Calculated properties

single O2 molecule in an interstitial position in amorphous 1:2 In-Zn oxide, at a site beside a void where it rests at charge 0 as a triplet O2 molecule, with O bonded to In at 2.38 Å, and O bonded to In at 2.57 Å, Fermi level at the conduction band minimum, against O2 gas | DFT-r2SCAN (remark: a learned potential made the glass; not checked against measurements, and a related check on crystals missed; without dispersion; one site in one model) | formation energy (charge 0) 0.94 eV | formation energy (charge -1) 0.30 eV
adsorbed SiClI on Si-terminated TaSi2(10-12) | r2SCAN+rVV10//rev-vdW-DF2 (remark: the same calculation in rev-vdW-DF2 missed its lab check; some starts fell apart, so it may be short-lived) | formation energy (against HCl(g), SiH4(g), HI(g) and H2(g)) -2.30 eV
interstitial H in amorphous In-Ga-Zn oxide (In:Ga:Zn = 1:3:2), mean over 5 sites with 1 Ga around the site, Fermi level at the conduction band minimum, against ½H2 | DFT-HSE06 (remark: a learned potential made the glass; not checked against measurements) | formation energy (charge -1, counting only the hydride at -1) 0.86 eV
Ru adatom on the (10-10) surface of hcp Ru, in a larger cell of 165 sites, ideal cut, lowest-energy termination | DFT-PBEsol (remark: not checked against measurements) | formation energy (against the bulk) 0.88 eV